gaseous NiBrCl
functional: ωB97M-V//ωB97X-D3(BJ)
2S+1 (ground state): 3